Relaxed structures from a DFT study of these cases:
- an O vacancy with added F near the interface of Al-doped HfO2/SiO2 on Si(001)
- an O vacancy near the interface of Al-doped HfO2/SiO2 on Si(001)

They can include metastable forms and reference structures, such as a clean host or a free molecule. Learned potentials proposed many of the starting structures, and made any amorphous part.

A periodic cell (Al4FH4Hf30O129Si122, net moment 1 μB), relaxed in r2SCAN:
290
Lattice="10.8885 0 0 0 10.8885 0 1.0586 -0.7859 38.2747" pbc="T T T"
O 8.325 8.026 -0.001
O 2.992 2.807 0.154
Si 9.419 9.189 0.31
Si 1.974 1.559 0.399
Si 9.964 4.249 0.471
Si 1.235 6.503 0.533
Si 7.261 6.92 0.548
Si 6.472 0.764 0.575
Si 4.822 9.935 0.647
Si 4.123 3.847 0.683
Si 0.239 2.61 1.674
Si 8.331 10.774 1.709
Si 3.003 -0.036 1.789
Si 2.886 5.431 1.847
Si 8.417 5.365 1.844
Si 0.117 8.128 1.759
Si 5.697 8.122 1.828
Si 5.654 2.576 1.871
Si 9.729 1.277 3.041
Si 7.031 3.993 3.15
Si 1.564 9.476 3.068
Si 1.547 3.983 3.154
Si 4.283 6.786 3.154
Si 9.721 6.764 3.214
Si 7.064 9.432 3.218
Si 4.268 1.296 3.268
Si 0.206 -0.055 4.445
Si 8.406 2.641 4.48
Si 0.209 5.371 4.516
Si 5.653 5.386 4.484
Si 2.911 8.14 4.494
Si 5.667 -0.083 4.551
Si 2.904 2.675 4.565
Si 8.38 8.091 4.594
Si 1.536 1.294 5.879
Si 7.031 1.309 5.865
Si 4.296 4.045 5.868
Si 9.729 4.018 5.877
Si 6.99 6.729 5.905
Si 1.574 6.75 5.856
Si 4.272 9.467 5.895
Si 9.762 9.485 5.866
Si 8.388 -0.05 7.214
Si 2.912 -0.05 7.249
Si 5.657 2.676 7.217
Si 11.084 2.665 7.246
Si 2.944 5.408 7.218
Si 0.21 8.108 7.221
Si 8.366 5.374 7.254
Si 5.629 8.102 7.254
Si 4.293 1.327 8.594
Si 9.717 1.301 8.597
Si 1.584 4.048 8.572
Si 6.995 4.022 8.61
Si 4.273 6.746 8.617
Si 9.73 6.765 8.603
Si 1.543 9.465 8.597
Si 7.015 9.493 8.575
Si 5.673 -0.029 9.95
Si 11.127 5.408 9.941
Si 2.902 8.114 9.95
Si 11.059 -0.068 9.955
Si 8.352 2.646 9.951
Si 2.93 2.696 9.951
Si 5.642 5.392 9.971
Si 8.355 8.143 9.957
Si 9.751 4.014 11.237
Si 1.547 1.308 11.264
Si 4.289 4.04 11.346
Si 6.985 6.791 11.313
Si 4.282 9.485 11.254
Si 7.021 1.312 11.374
Si 1.566 6.776 11.354
Si 9.684 9.502 11.364
Si 2.944 -0.026 12.588
Si 11.054 2.633 12.623
Si 8.427 5.409 12.553
Si 5.662 2.692 12.718
Si 2.956 5.426 12.712
Si 11.064 8.146 12.698
Si 5.576 8.151 12.674
Si 8.338 -0.046 12.804
Si 1.545 4.013 13.924
Si 4.274 1.297 14.019
Si 7.06 4.136 13.962
Si 9.699 6.756 14.018
Si 1.578 9.538 13.971
Si 9.729 1.342 14.144
Si 4.278 6.783 14.149
Si 6.893 9.48 14.123
Si 6.219 5.929 15.226
Si 7.877 7.656 15.194
Si 0.577 0.259 15.35
Si 2.731 2.521 15.264
Si 8.596 3.046 15.346
Si 10.898 5.147 15.253
Si 3.005 8.355 15.398
Si 5.233 -0.31 15.458
O 1.635 1.418 15.804
O 9.764 4.104 15.798
O 4.131 9.435 15.888
H 3.358 3.17 16.441
O 0.822 5.643 16.582
H 8.205 7.963 16.604
O 7.858 2.637 16.745
O 2.193 7.859 16.744
O 6.127 5.452 16.799
O 11.134 10.412 16.774
O 5.616 0.396 16.868
Si 1.125 6.919 17.515
O 10.613 7.606 17.896
O 9.836 1.457 17.953
O 3.948 5.133 18.142
Si 10.518 0.018 18.177
Si 8.358 2.069 18.175
Si 5.522 5.527 18.271
Si 5.971 0.137 18.436
O 6.261 9.447 18.619
O 9.419 9.811 18.614
O 7.343 0.953 18.684
O 1.786 6.379 18.913
O 5.609 6.978 18.953
O 8.142 7.623 19.021
Si 9.627 8.255 19.011
O 6.192 4.439 19.243
Si 2.801 5.196 19.242
O 8.458 3.191 19.336
O 0.711 0.121 19.398
O 4.864 0.661 19.477
Si 6.646 8.127 19.451
O 2.1 3.756 19.607
Si 7.4 4.027 20.219
O 10.31 8.136 20.457
O 3.497 5.26 20.806
O 8.208 5.332 20.755
Si 11.172 0.364 20.941
O 9.582 0.778 20.929
O 6.518 8.33 21.036
Si 2.691 3.664 21.129
O 6.852 0.234 21.349
F 1.049 1.676 21.44
Hf 4.907 0.881 21.459
O 3.701 2.534 21.52
O 6.773 3.233 21.489
Si 8.321 0.469 21.875
O 1.803 7.559 21.99
O 11.487 10.069 21.964
O 3.789 10.353 22.145
Si 8.848 5.79 22.155
O 10.485 5.752 22.207
O 1.812 4.274 22.323
Hf 10.794 8.169 22.345
O 8.649 7.378 22.442
Al 7.399 8.625 22.479
Hf 3.039 6.315 22.627
O 8.721 9.92 22.682
O 8.281 1.492 23.148
O 8.195 4.856 23.311
Al 11.448 4.906 23.426
O 5.413 1.562 23.464
Hf 6.913 3.03 23.488
O 4.133 7.671 23.481
Hf 2.932 9.486 23.675
O 6.687 8.848 24.035
O 1.885 5.856 24.244
O 1.02 8.813 24.199
O 5.224 3.872 24.39
O 10.574 0.927 24.582
O 10.484 4.041 24.597
O 10.088 6.829 24.594
Hf 8.917 -0.028 24.652
O 2.826 0.428 24.678
Hf 4.011 2.14 24.876
O 2.289 3.278 24.855
Hf 5.551 7.91 25.314
O 7.645 3.559 25.41
Hf 8.848 5.354 25.371
O 6.97 6.25 25.403
Hf 11.389 2.413 25.531
O 3.956 9.248 25.47
O 7.759 0.977 25.771
O 4.314 6.199 25.878
Hf 11.025 8.04 25.879
O 9.486 9.456 25.979
Hf 2.553 5.078 26.055
Hf 5.818 4.724 26.199
O 4.531 1.212 26.573
Hf 2.988 -0.261 26.756
O 1.646 1.384 26.848
O 3.988 3.756 26.766
O 1.381 6.638 26.96
O 1.074 4.097 27.129
O 6.433 8.502 27.099
O 1.478 9.225 27.104
Hf 8.178 2.304 27.176
O 10.174 2.261 27.227
O 8.645 4.611 27.441
O 9.664 7.323 27.392
O 6.328 3.193 27.611
Hf 8.626 9.099 27.9
Hf 10.478 5.48 28.029
O 6.118 5.807 27.975
O 3.876 9.036 28.22
O 8.042 0.24 28.255
Hf 4.512 2.346 28.394
Hf 1.121 2.443 28.566
Hf 2.038 7.909 28.614
O 3.051 0.764 28.684
Hf 5.672 7.636 28.79
O 3.601 6.545 29.005
O 10.175 9.529 29.09
O 2.835 3.332 29.199
Hf 7.161 4.629 29.233
O 8.008 2.716 29.437
O 7.674 8.148 29.382
O 5.465 0.81 29.461
O 10.945 3.975 29.508
O 11.571 6.616 29.563
O 5.282 3.805 29.868
O 8.944 5.642 29.87
Hf 3.851 10.258 29.926
Hf 7.459 0.93 29.997
O 1.904 9.371 30.107
Hf 3.672 4.984 30.245
O 11.691 1.339 30.288
O 6.465 6.257 30.491
O 5.076 8.633 30.51
Hf 10.91 -0.603 30.717
Al 8.111 7.015 30.799
Hf 10.953 5.304 31.033
O 8.956 0.077 31.083
O 2.005 4.885 31.425
O 3.851 -0.096 31.804
O 6.614 0.3 31.817
O 4.081 6.124 31.835
Al 1.211 2.058 31.895
O 7.512 8.206 32.036
O 9.492 6.55 32.099
O 10.926 3.388 32.319
Hf 5.464 7.599 32.298
O 10.094 9.105 32.286
Si 5.197 0.006 32.65
O 11.471 0.537 32.633
O 2.753 2.422 32.603
O 0.957 7.054 32.553
Hf 7.99 9.991 32.765
Si 10.392 7.641 32.953
O 7.276 3.425 33.142
Hf 2.575 6.008 33.248
O 5.711 9.479 33.249
O 6.297 6.035 33.257
O 3.551 7.991 33.373
O 5.136 1.381 33.473
O 4.673 3.915 33.496
O 9.164 1.363 33.561
Si 3.939 2.466 33.684
Si 6.184 4.528 33.755
Si 10.69 0.867 34.021
Si 10.988 3.657 33.984
Si 8.313 2.684 34.173
O 1.093 4.863 34.175
O 9.45 3.807 34.509
O 10.136 7.914 34.55
O 11.425 2.189 34.612
O 3.5 -0.452 34.675
O 7.635 -0.495 34.699
Si 3.227 8.848 34.724
O 10.647 -0.395 35.005
O 3.48 5.846 35.016
O 1.646 8.619 34.999
O 3.514 2.107 35.223
O 6.57 4.528 35.312
O 7.531 2.031 35.416
Si 11.033 8.969 35.46
Si 7.096 0.514 35.848
Si 3.894 0.639 35.841
O 4.063 8.208 35.949
O 5.485 0.478 36.149
Si 3.913 6.631 36.338
Si 6.378 4.936 36.836
O 5.308 6.132 36.974
O 2.924 0.261 37.101
O 10.893 8.879 37.057
O 7.854 0.231 37.252
H 10.367 2.917 37.528
O 7.77 5.435 37.458
O 2.804 6.524 37.497
H 5.607 8.838 37.504
O 5.886 3.623 37.611
O 1.251 4.578 38.261

A periodic cell (Al4FH4Hf30O129Si122, charge +1), relaxed in HSE06:
290
Lattice="10.8885 0 0 0 10.8885 0 1.0586 -0.7859 38.2747" pbc="T T T"
O 2.995 2.779 0.145
Si 9.407 9.162 0.307
Si 1.974 1.539 0.405
Si 9.969 4.22 0.481
Si 7.256 6.898 0.547
Si 6.459 0.734 0.566
Si 1.228 6.47 0.555
Si 4.11 3.828 0.684
Si 4.816 9.903 0.662
Si 0.242 2.583 1.685
Si 8.322 10.748 1.701
Si 8.413 5.337 1.839
Si 0.108 8.104 1.759
Si 5.699 8.094 1.838
Si 3 10.828 1.794
Si 5.65 2.551 1.86
Si 2.878 5.399 1.867
Si 9.729 1.242 3.036
Si 7.033 3.958 3.142
Si 1.563 9.445 3.066
Si 1.545 3.949 3.168
Si 9.716 6.735 3.211
Si 4.285 6.753 3.161
Si 7.066 9.406 3.218
Si 4.271 1.27 3.264
Si 0.206 -0.09 4.44
Si 8.408 2.606 4.473
Si 0.204 5.341 4.516
Si 5.657 5.347 4.48
Si 2.91 8.107 4.492
Si 5.667 10.777 4.547
Si 2.908 2.641 4.568
Si 8.38 8.06 4.592
Si 1.54 1.255 5.872
Si 7.037 1.273 5.861
Si 4.304 4.008 5.865
Si 9.729 3.981 5.872
Si 1.576 6.715 5.853
Si 6.993 6.689 5.898
Si 4.275 9.433 5.891
Si 9.769 9.447 5.86
Si 2.914 -0.087 7.244
Si 8.396 -0.091 7.205
Si 0.2 2.626 7.235
Si 5.664 2.637 7.213
Si 8.367 5.334 7.248
Si 2.949 5.368 7.208
Si 0.216 8.074 7.217
Si 5.631 8.061 7.244
Si 4.302 1.284 8.585
Si 9.728 1.258 8.586
Si 1.596 4.001 8.558
Si 7.002 3.979 8.607
Si 4.276 6.704 8.607
Si 9.736 6.725 8.591
Si 1.55 9.429 8.595
Si 7.027 9.444 8.559
Si 5.685 -0.082 9.928
Si 2.939 2.649 9.944
Si 8.361 2.595 9.938
Si 11.14 5.368 9.914
Si 2.912 8.075 9.942
Si 8.361 8.096 9.948
Si 11.068 -0.104 9.954
Si 5.642 5.349 9.96
Si 9.771 3.969 11.2
Si 4.307 9.434 11.243
Si 1.568 1.259 11.269
Si 4.295 3.994 11.34
Si 1.571 6.732 11.334
Si 6.984 6.744 11.302
Si 7.03 1.248 11.354
Si 9.691 9.457 11.353
Si 8.434 5.349 12.506
Si 2.976 -0.089 12.584
Si 11.076 2.613 12.6
Si 5.67 2.621 12.688
Si 2.963 5.396 12.696
Si 5.586 8.102 12.683
Si 11.071 8.097 12.679
Si 8.336 -0.11 12.798
Si 1.553 4.003 13.92
Si 7.086 4.054 13.905
Si 4.298 1.243 14.022
Si 9.676 6.705 13.967
Si 1.622 9.45 13.958
Si 9.744 1.302 14.085
Si 4.282 6.736 14.152
Si 6.899 9.415 14.152
Si 0.624 0.237 15.229
Si 2.758 2.505 15.228
Si 10.872 5.135 15.223
Si 6.208 5.802 15.176
Si 7.859 7.55 15.194
Si 8.621 2.984 15.315
Si 3.016 8.283 15.465
Si 5.237 10.522 15.488
O 1.652 1.398 15.733
O 9.768 4.059 15.752
O 4.125 9.395 15.932
H 3.366 3.133 16.427
O 0.673 5.699 16.582
H 8.238 7.807 16.608
O 7.943 2.565 16.749
O 6.076 5.156 16.688
O 11.196 10.387 16.658
O 2.24 7.754 16.833
O 5.646 0.336 16.91
Si 1.172 6.81 17.613
Si 10.602 0.003 18.042
O 9.979 1.475 17.964
Si 8.473 2.031 18.172
O 4.016 5.052 18.25
Si 5.588 5.385 18.186
O 10.762 7.592 18.205
Si 6.092 0.107 18.445
O 9.425 9.831 18.39
O 5.845 6.904 18.621
O 7.487 0.88 18.684
O 6.323 9.423 18.688
O 1.775 6.093 18.933
Si 9.671 8.391 19.047
O 6.284 4.377 19.232
O 0.767 -0.106 19.308
O 8.257 7.701 19.275
O 8.533 3.113 19.375
Si 6.646 8.034 19.423
Si 2.991 5.187 19.473
O 5.096 0.708 19.578
O 2.523 3.684 19.934
Si 7.464 3.964 20.224
O 10.349 8.8 20.551
O 8.268 5.277 20.74
Si 11.004 10.38 20.724
O 3.643 5.859 20.793
O 9.667 0.442 20.896
O 6.254 8.051 20.972
F 1.027 2.157 21.397
Si 2.266 3.139 21.421
Hf 5.031 0.845 21.529
O 6.83 3.181 21.516
O 7.05 -0.329 21.617
Si 8.519 0.251 21.991
O 3.522 2.33 22.086
Si 8.777 5.924 22.104
O 0.918 10.121 22.066
O 3.909 10.333 22.095
O 10.432 5.97 22.232
O 1.691 7.729 22.215
O 8.532 7.531 22.257
Al 7.129 8.737 22.29
O 1.808 4.404 22.353
Hf 3.011 6.405 22.567
Hf 10.637 8.212 22.703
O 9.093 9.9 22.979
O 8.369 1.46 23.055
O 8.158 5.037 23.312
O 5.613 1.501 23.424
Al 11.423 5.077 23.434
Hf 6.997 3.014 23.532
O 4.059 7.791 23.45
Hf 2.749 9.514 23.459
O 6.593 8.877 23.922
O 1.833 5.973 24.288
O 0.84 9.001 24.313
O 5.218 3.813 24.376
O 2.682 0.489 24.505
Hf 3.9 2.131 24.455
O 10.022 7.107 24.494
O 10.65 1.171 24.585
O 10.45 4.305 24.666
Hf 9.069 0.155 24.753
O 2.32 3.411 24.921
Hf 5.412 8.062 25.215
Hf 8.711 5.653 25.333
O 7.603 3.805 25.387
O 6.861 6.381 25.357
O 3.824 9.375 25.362
Hf 11.388 2.651 25.58
O 7.797 1.272 25.665
O 4.261 6.318 25.797
Hf 10.985 8.21 25.985
Hf 5.709 4.81 26.149
Hf 2.515 5.222 26.083
O 9.474 9.608 26.111
O 4.344 1.467 26.33
Hf 2.905 -0.109 26.59
O 1.579 1.505 26.837
O 3.937 4.09 26.991
O 1.254 6.727 27.022
Hf 8.183 2.589 27.098
O 0.976 4.223 27.141
O 9.507 7.136 27.074
O 6.367 8.58 27.069
O 1.46 9.315 27.113
O 10.153 2.292 27.269
O 8.836 4.66 27.258
O 6.278 3.291 27.559
O 6.16 5.861 27.936
Hf 8.461 9.151 27.896
Hf 10.496 5.558 28.124
O 7.938 0.171 28.243
O 3.852 8.998 28.2
Hf 4.423 2.421 28.26
O 3.092 0.751 28.525
Hf 1.011 2.477 28.591
Hf 2.025 7.993 28.64
Hf 5.589 7.669 28.737
O 3.532 6.554 28.983
O 10.105 9.387 29.06
O 2.758 3.291 29.213
O 7.969 2.782 29.334
Hf 7.014 4.668 29.277
O 7.595 8.115 29.349
O 5.43 0.892 29.373
O 10.902 4.039 29.528
O 11.501 6.643 29.598
Hf 3.87 -0.578 29.839
O 5.202 3.842 29.843
O 8.899 5.674 29.813
Hf 7.402 0.989 29.934
O 1.877 9.435 30.067
Hf 3.573 4.989 30.221
O 11.638 1.33 30.259
O 6.415 6.245 30.514
O 5.045 8.657 30.466
Hf 10.817 -0.626 30.672
Al 8.061 7.025 30.777
O 8.897 0.086 31.001
Hf 10.906 5.313 31.125
O 1.948 4.897 31.43
O 3.815 -0.051 31.713
O 6.562 0.345 31.743
O 4.013 6.139 31.795
Al 1.164 2.029 31.891
O 7.459 8.207 32.007
O 9.423 6.553 32.093
O 10.025 9.101 32.242
O 10.875 3.375 32.288
Hf 5.415 7.596 32.273
O 11.767 7.038 32.528
Si 5.143 0.042 32.581
O 11.396 0.513 32.592
O 2.695 2.424 32.597
Hf 7.903 10.01 32.724
Si 10.325 7.652 32.941
O 7.223 3.428 33.132
O 5.674 9.515 33.161
Hf 2.536 6.022 33.253
O 6.213 6.034 33.256
O 5.079 1.391 33.429
O 3.52 7.989 33.368
O 9.109 1.357 33.525
O 4.619 3.915 33.507
Si 3.884 2.463 33.679
Si 6.133 4.526 33.765
Si 10.628 0.849 33.991
Si 10.938 3.638 33.962
O 1.025 4.861 34.119
Si 8.258 2.676 34.161
O 9.406 3.788 34.482
O 10.083 7.927 34.527
O 11.382 2.169 34.561
O 3.465 -0.464 34.661
O 7.584 -0.502 34.654
Si 3.179 8.842 34.724
O 10.601 -0.401 34.981
O 3.401 5.856 35.016
O 1.593 8.614 34.956
O 3.47 2.084 35.207
O 6.557 4.511 35.305
O 7.5 2.005 35.398
Si 10.99 8.966 35.453
Si 7.061 0.489 35.833
Si 3.86 0.622 35.836
O 4 8.2 35.949
O 5.452 0.463 36.109
Si 3.873 6.623 36.341
Si 6.358 4.934 36.832
O 5.293 6.136 36.911
O 10.865 8.863 37.041
O 2.908 0.247 37.101
O 7.813 0.191 37.229
H 10.382 2.883 37.535
O 7.744 5.431 37.455
O 2.801 6.489 37.518
H 5.593 8.802 37.52
O 5.848 3.636 37.611
O 1.255 4.545 38.27
O 9.381 7.21 38.264

A periodic cell (Al4FH4Hf30O129Si122, net moment 1 μB), relaxed in HSE06:
290
Lattice="10.8885 0 0 0 10.8885 0 1.0586 -0.7859 38.2747" pbc="T T T"
O 0.213 5.353 0.006
O 8.338 8.019 0.001
O 3.007 2.803 0.161
Si 9.419 9.193 0.296
Si 1.99 1.561 0.421
Si 9.985 4.243 0.488
Si 6.477 0.761 0.582
Si 1.248 6.495 0.551
Si 7.275 6.922 0.559
Si 4.13 3.851 0.683
Si 4.834 9.931 0.669
Si 0.261 2.609 1.692
Si 0.128 8.136 1.748
Si 8.344 10.775 1.704
Si 3.022 -0.032 1.806
Si 8.437 5.365 1.848
Si 5.719 8.122 1.843
Si 5.669 2.581 1.867
Si 2.901 5.427 1.862
Si 9.748 1.268 3.04
Si 7.053 3.988 3.147
Si 1.581 9.472 3.066
Si 1.57 3.978 3.165
Si 4.306 6.78 3.159
Si 9.744 6.768 3.209
Si 7.09 9.434 3.218
Si 4.293 1.299 3.271
Si 0.229 -0.06 4.443
Si 5.695 -0.082 4.545
Si 8.431 2.637 4.472
Si 0.233 5.373 4.511
Si 5.681 5.38 4.481
Si 2.934 8.137 4.487
Si 2.931 2.673 4.569
Si 8.407 8.091 4.589
Si 1.605 6.745 5.847
Si 1.564 1.287 5.872
Si 7.063 1.304 5.857
Si 4.328 4.04 5.864
Si 9.757 4.013 5.864
Si 7.021 6.723 5.895
Si 4.302 9.462 5.882
Si 9.791 9.477 5.861
Si 2.945 -0.057 7.235
Si 8.421 -0.054 7.203
Si 0.227 2.662 7.232
Si 5.691 2.67 7.204
Si 2.979 5.406 7.205
Si 8.4 5.369 7.238
Si 0.244 8.101 7.207
Si 5.661 8.098 7.239
Si 4.33 1.317 8.575
Si 9.756 1.292 8.582
Si 1.622 4.042 8.553
Si 7.035 4.012 8.589
Si 4.312 6.74 8.601
Si 9.771 6.755 8.585
Si 1.581 9.455 8.578
Si 7.048 9.488 8.558
Si 11.104 -0.078 9.933
Si 5.708 -0.035 9.934
Si 8.392 2.639 9.929
Si 2.967 2.685 9.924
Si 0.281 5.4 9.923
Si 5.685 5.381 9.944
Si 2.942 8.109 9.928
Si 8.399 8.139 9.926
Si 1.593 1.296 11.24
Si 9.8 3.995 11.211
Si 4.313 9.482 11.236
Si 4.334 4.021 11.312
Si 1.612 6.77 11.331
Si 7.037 6.781 11.27
Si 9.73 9.492 11.336
Si 7.065 1.305 11.351
Si 8.485 5.407 12.508
Si 2.982 -0.027 12.58
Si 11.096 2.606 12.598
Si 5.629 8.135 12.618
Si 5.703 2.679 12.691
Si 3.005 5.405 12.669
Si 11.114 8.144 12.673
Si 8.395 -0.05 12.77
Si 1.601 3.982 13.877
Si 7.117 4.133 13.901
Si 4.33 1.284 14.014
Si 9.766 6.733 13.98
Si 1.606 9.547 13.964
Si 9.78 1.319 14.138
Si 4.346 6.759 14.079
Si 6.951 9.461 14.053
Si 7.943 7.651 15.124
Si 2.78 2.511 15.248
Si 10.965 5.113 15.212
Si 6.296 5.929 15.16
Si 8.64 3.046 15.293
Si 3.069 8.326 15.302
Si 0.615 0.25 15.402
Si 5.304 10.528 15.409
O 9.82 4.083 15.75
O 1.68 1.419 15.793
O 4.195 9.392 15.801
H 3.397 3.183 16.417
O 0.928 5.575 16.521
H 8.253 7.967 16.537
O 2.259 7.814 16.623
O 7.853 2.673 16.67
O 6.262 5.478 16.737
O 5.719 0.245 16.849
O 11.182 10.464 16.861
Si 1.242 6.861 17.435
O 10.706 7.539 17.767
O 9.58 1.267 17.927
Si 8.25 2.133 18.139
O 4.145 5.264 18.151
Si 5.689 5.711 18.208
Si 10.52 0.018 18.264
Si 5.956 0.14 18.451
O 7.025 1.314 18.741
O 5.734 7.238 18.707
O 1.923 6.445 18.837
O 6.662 9.62 18.786
O 9.67 9.667 18.843
O 8.283 7.541 18.984
Si 9.806 8.066 18.996
O 8.544 3.287 19.231
O 6.455 4.813 19.29
Si 3.076 5.439 19.333
O 4.668 0.38 19.382
Si 6.842 8.165 19.428
O 0.635 0.411 19.489
O 2.434 3.977 19.597
Si 7.599 4.163 20.192
O 10.5 7.65 20.388
O 3.768 5.935 20.713
O 8.603 5.292 20.81
F 11.449 2.93 20.947
Si 11.001 0.459 21.048
O 9.385 0.876 20.967
Si 2.123 3.273 20.994
O 6.709 8.165 21.038
O 6.614 0.382 21.288
Hf 4.6 0.71 21.343
O 3.091 2.066 21.33
O 6.853 3.388 21.416
Si 8.088 0.499 21.839
O 11.204 9.921 21.795
O 2.113 4.375 22.213
O 2.066 7.694 22.227
Hf 10.985 8.046 22.22
O 3.755 10.105 22.219
Si 9.077 5.697 22.275
Al 7.508 8.471 22.514
O 8.508 9.944 22.547
O 10.669 5.634 22.628
Hf 3.229 6.204 22.571
O 8.882 7.307 22.652
O 7.982 1.41 23.214
O 5.093 1.665 23.267
O 8.163 4.809 23.286
Hf 6.7 3.013 23.351
Al 0.884 4.467 23.59
O 4.314 7.53 23.587
Hf 2.918 9.233 23.716
O 6.896 8.832 24.133
O 5.057 3.908 24.316
O 2.014 5.69 24.322
O 0.859 8.622 24.253
O 1.922 3.051 24.487
Hf 8.495 -0.276 24.619
O 10.255 0.589 24.593
O 10.378 3.794 24.56
O 2.696 0.285 24.674
Hf 3.754 2.146 24.753
Hf 8.73 5.037 25.269
O 6.916 6.12 25.331
Hf 5.587 7.852 25.33
Hf 11.161 2.078 25.403
O 7.445 3.389 25.359
O 3.963 9.174 25.5
O 10.177 6.288 25.748
O 7.542 0.804 25.858
O 4.308 6.247 26.035
Hf 10.964 8.159 26.044
O 9.256 9.304 25.993
Hf 5.691 4.671 26.16
Hf 2.495 5.265 26.187
O 4.414 1.256 26.462
O 3.81 3.723 26.607
Hf 2.968 -0.262 26.715
O 1.594 1.467 26.8
O 10.041 2.196 27.149
O 0.941 4.248 27.117
O 1.455 6.782 27.069
O 6.385 8.483 27.119
O 1.407 9.297 27.146
Hf 8.024 2.183 27.177
O 8.657 4.603 27.343
O 6.22 3.193 27.593
O 9.865 7.621 27.833
O 6.097 5.802 27.935
Hf 10.387 5.638 27.996
Hf 8.58 9.204 27.996
O 7.879 0.32 28.334
Hf 4.39 2.336 28.325
O 3.82 9.033 28.255
Hf 0.951 2.583 28.47
O 3.044 0.726 28.608
Hf 2.011 7.961 28.699
Hf 5.606 7.627 28.793
O 3.562 6.552 29.037
O 2.746 3.362 29.103
O 10.108 9.927 29.058
Hf 7.071 4.649 29.219
O 7.925 2.766 29.43
O 7.601 8.215 29.413
O 5.372 0.889 29.501
O 10.818 4.075 29.454
O 11.578 6.589 29.611
O 5.188 3.832 29.837
O 8.871 5.704 29.804
Hf 3.824 -0.591 29.937
Hf 7.361 1.018 30.088
O 1.832 9.456 30.131
O 11.668 1.495 30.269
Hf 3.578 4.972 30.25
O 6.41 6.274 30.467
O 5.008 8.639 30.516
Hf 10.874 -0.44 30.723
Al 8.05 7.05 30.78
Hf 10.89 5.33 31.041
O 8.868 0.167 31.154
O 1.932 4.843 31.447
O 3.78 -0.107 31.828
O 6.517 0.267 31.834
O 4.011 6.111 31.838
Al 1.183 2.171 31.894
O 7.449 8.207 32.047
O 9.446 6.6 32.053
O 10.054 9.148 32.228
Hf 5.402 7.592 32.3
O 10.853 3.446 32.351
O 0.9 7.055 32.533
O 11.429 0.64 32.616
O 2.727 2.462 32.628
Si 5.113 -0.021 32.69
Hf 7.932 9.994 32.766
Si 10.352 7.693 32.905
O 7.255 3.426 33.157
O 6.248 6.021 33.235
Hf 2.516 6.015 33.265
O 5.645 9.456 33.275
O 3.5 7.982 33.381
O 5.08 1.364 33.49
O 4.664 3.899 33.549
O 9.14 1.407 33.608
Si 3.906 2.466 33.715
Si 6.166 4.529 33.772
Si 10.668 0.923 34.026
Si 10.932 3.699 34.019
Si 8.279 2.708 34.219
O 1.034 4.904 34.205
O 10.093 7.975 34.499
O 11.398 2.239 34.629
O 9.404 3.838 34.562
O 3.468 -0.461 34.693
O 7.596 -0.476 34.692
Si 3.192 8.84 34.736
O 10.661 -0.362 34.979
O 3.44 5.853 35.016
O 1.611 8.61 34.998
O 3.474 2.093 35.244
O 6.599 4.552 35.313
O 7.488 2.039 35.442
Si 11.002 8.994 35.439
Si 7.067 0.516 35.858
Si 3.869 0.63 35.86
O 4.03 8.203 35.954
O 5.458 0.47 36.153
Si 3.897 6.626 36.336
Si 6.381 4.951 36.838
O 5.31 6.145 36.937
O 10.848 8.894 37.031
O 2.916 0.256 37.128
O 7.831 0.221 37.252
H 10.395 2.905 37.545
O 7.762 5.443 37.477
O 2.817 6.503 37.511
H 5.604 8.829 37.53
O 5.87 3.646 37.608
